Computed values

formula  symmetry  case  theory  remark  result
ZrTi2PtSi4 (zirconium titanium platinum silicide)  Pm  -  GGA-PBE  -  D(E) averaged from about 0.2 eV below to about 0.2 eV above EF 0.448 states/eV per atom
AuC2O6Ru  R-3  -  WC  -  D(E) averaged from about 0.2 eV below to about 0.2 eV above EF 0.515 states/eV per atom; spin polarization near the Fermi level -63.75 %; maximum site-projected spin moment 0.511 μB
intermetallic AgIn  P-6m2  +4.5% biaxial strain in the (0001) plane, other dimensions held  r2SCAN+rVV10  -  D(E) averaged from about 0.2 eV below to about 0.2 eV above EF 0.310 states/eV per atom; ⟨vF⟩ 11.62 10⁵ m/s; E_strain 33.27 meV/atom; average in-plane normal stress (+ tensile, − compressive) 4.955 GPa
Al2CGePb  P3m1  -  DFT-LDA  -  D(E) averaged from about 0.2 eV below to about 0.2 eV above EF 0.237 states/eV per atom
intermetallic Ir3Pt  Pm-3m  -  WC  -  D(E) averaged from about 0.2 eV below to about 0.2 eV above EF 1.226 states/eV per atom
LiNaO2 (lithium sodium oxide)  P4/mmm  -  GGA-PBEsol  -  D(E) averaged from about 0.2 eV below to about 0.2 eV above EF 2.012 states/eV per atom; ⟨vF⟩ 1.191 10⁵ m/s
SrNi2As2  I4/mmm  -  r²SCAN  -  D(E) averaged from about 0.2 eV below to about 0.2 eV above EF 0.611 states/eV per atom
GeNiPtSi  Pm  -0.5% biaxial strain in the (010) plane  GGA-PBE  -  D(E) averaged from about 0.2 eV below to about 0.2 eV above EF 0.358 states/eV per atom; E_strain 0.426 meV/atom; average in-plane normal stress (+ tensile, − compressive) -0.870 GPa
ZrTiSi2 (zirconium titanium silicide)  Pmn21  -1% biaxial strain in the (001) plane  GGA-PBE  -  D(E) averaged from about 0.2 eV below to about 0.2 eV above EF 0.302 states/eV per atom; E_strain 3.399 meV/atom; average in-plane normal stress (+ tensile, − compressive) -3.217 GPa
intermetallic RhNi2Al6  C2/m  at 15 GPa  optB88-vdW  doubtful  D(E) averaged from about 0.2 eV below to about 0.2 eV above EF 0.401 states/eV per atom
HfNb4C5 (hafnium niobium carbide)  R-3m  -  GGA-PBE  -  D(E) averaged from about 0.2 eV below to about 0.2 eV above EF 0.259 states/eV per atom
BaZn2Sn2  P4/nmm  +2% biaxial strain in the (001) plane  PBE+D3(BJ)  doubtful  D(E) averaged from about 0.2 eV below to about 0.2 eV above EF 0.323 states/eV per atom
NbWMoSi6 (niobium tungsten molybdenum silicide)  Imm2  -  GGA-PBEsol  -  D(E) averaged from about 0.2 eV below to about 0.2 eV above EF 0.253 states/eV per atom
HfZrVSe6 (hafnium zirconium vanadium selenide)  -  2D slab  PW91  -  D(E) averaged from about 0.2 eV below to about 0.2 eV above EF 0.673 states/eV per atom; spin polarization near the Fermi level 37.59 %; maximum site-projected spin moment 1.696 μB
SeTeTi  P-6m2  on the lattice of MoSeTe  GGA-PBE  -  D(E) averaged from about 0.2 eV below to about 0.2 eV above EF 0.658 states/eV per atom
GePt6Si2  P-62m  -3% uniaxial strain along [11-20]  TPSS  -  D(E) averaged from about 0.2 eV below to about 0.2 eV above EF 0.212 states/eV per atom
intermetallic W4Mo  R-3m  -  GGA-PBEsol  -  D(E) averaged from about 0.2 eV below to about 0.2 eV above EF 0.491 states/eV per atom; direction-averaged ωp 7.715 eV; ωp (basal plane) 7.698 eV; Drude plasma energy ħω_p along the c axis 7.750 eV; orientationally averaged ρλ figure of merit 7.791 10⁻¹⁶ Ω m²; resistivity–mean free path product in the basal plane 7.812 10⁻¹⁶ Ω m²
intermetallic MnRhLi2  Fm-3m  at 3 GPa  GGA-PBE  -  D(E) averaged from about 0.2 eV below to about 0.2 eV above EF 0.316 states/eV per atom; ⟨vF⟩ 5.407 10⁵ m/s; spin polarization near the Fermi level -13.40 %; maximum site-projected spin moment 3.916 μB
intermetallic RhAl3  Pm-3m  -  revTPSS  -  D(E) averaged from about 0.2 eV below to about 0.2 eV above EF 0.308 states/eV per atom; ⟨vF⟩ 6.127 10⁵ m/s
BaFe2I2P2  Immm  +1% uniaxial strain along [100], other dimensions held  GGA-PBEsol  doubtful  D(E) averaged from about 0.2 eV below to about 0.2 eV above EF 0.384 states/eV per atom; spin polarization near the Fermi level 0.56 %
intermetallic AgInBi2  Immm  -  RPBE  -  D(E) averaged from about 0.2 eV below to about 0.2 eV above EF 0.481 states/eV per atom; ⟨vF⟩ 8.135 10⁵ m/s
Ag2PbSnS5 (silver lead tin sulfide)  P3m1  -  vdW-DF-cx  -  D(E) averaged from about 0.2 eV below to about 0.2 eV above EF 0.581 states/eV per atom
ZnCo3C  Pm-3m  on the lattice of MgCo3C  SCAN  -  D(E) averaged from about 0.2 eV below to about 0.2 eV above EF 0.632 states/eV per atom; spin polarization near the Fermi level -48.65 %; maximum site-projected spin moment 1.611 μB
intermetallic Pt3Au  Pm-3m  -  DFT-LDA  -  D(E) averaged from about 0.2 eV below to about 0.2 eV above EF 1.033 states/eV per atom; ⟨vF⟩ 4.075 10⁵ m/s
TaNbP2 (tantalum niobium phosphide)  R-3m  on the lattice of TaNbAs2  TPSS  -  D(E) averaged from about 0.2 eV below to about 0.2 eV above EF 0.875 states/eV per atom
alpha-MnTe  P63/mmc  -  DFT-LDA  doubtful  D(E) averaged from about 0.2 eV below to about 0.2 eV above EF 0.281 states/eV per atom
Ca2TiRuO6 (calcium titanium ruthenium oxide)  Pmm2  -  DFT-LDA  -  D(E) averaged from about 0.2 eV below to about 0.2 eV above EF 0.331 states/eV per atom
intermetallic AgCo  P-6m2  -  r²SCAN  -  D(E) averaged from about 0.2 eV below to about 0.2 eV above EF 0.461 states/eV per atom; ⟨vF⟩ 5.844 10⁵ m/s; spin polarization near the Fermi level -45.60 %; maximum site-projected spin moment 1.983 μB
Sn2Pb3Si3 (tin lead silicide)  R3m  -1% biaxial strain in the (0001) plane  GGA-PBE  -  D(E) averaged from about 0.2 eV below to about 0.2 eV above EF 0.138 states/eV per atom; E_strain 1.784 meV/atom; average in-plane normal stress (+ tensile, − compressive) -0.885 GPa
KNaVF6 (potassium sodium vanadium fluoride)  F-43m  +1% biaxial strain in the (001) plane  GGA-PBEsol  -  D(E) averaged from about 0.2 eV below to about 0.2 eV above EF 0.821 states/eV per atom; spin polarization near the Fermi level 100 %; maximum site-projected spin moment 0.945 μB; E_strain 0.294 meV/atom; average in-plane normal stress (+ tensile, − compressive) 0.756 GPa
CN4Ta2W3  Amm2  +1% uniaxial strain along [001], other dimensions held  GGA-PBEsol  -  D(E) averaged from about 0.2 eV below to about 0.2 eV above EF 0.331 states/eV per atom; E_strain 2.195 meV/atom; uniaxial stress (tension positive) 6.747 GPa
zirconium mononitride  P63/mmc  -  vdW-DF-cx  -  D(E) averaged from about 0.2 eV below to about 0.2 eV above EF 0.369 states/eV per atom